ordered GaSc₁.₅Al₀.₅N₂P in Cm, monoclinic was studied in r²SCAN, where its effective mass of electrons equals 0.47 mₑ.

Within PBEsol, a Cu_{Co} center (14-fold site) in Hf₂ZrCo₃ in P4/mmm, tetragonal (1-in-12 replacement) is found to have a substitutional energy of 0.43 eV.

Within PBEsol, an ordered Cd₀.₄Hg₀.₆Te(1 0 0) slab in Imm2, orthorhombic (film 9.2 angstroms in thickness) is found to have a conduction band minimum below the vacuum level of 4.13 eV.

a ScZrRuAg(1 1 0) slab in P4mm, tetragonal (film 4.5 angstroms in thickness) was studied in HSEsol+SOC (remark: doubtful: it includes the strain energy of another functional's geometry), where its γ_surf equals 1.55 J/m².